2H-aluminum nitride, cobalt incorporated on the aluminum sublattice, charge -1, spin 3/2, about C3v symmetry, nucleus: Al with 4 N at 1.84 to 1.91 Å, 3.06 Å from the atom with the most spin, mean of 3 alike by PBEsol on HSE06 geometries (remark: the isotropic part lacks core polarization) -> isotropic ²⁷Al HFCC 2.12 MHz, axial part b of the aluminum-27 hyperfine interaction (A∥ = A_iso + 2b) 0.62 MHz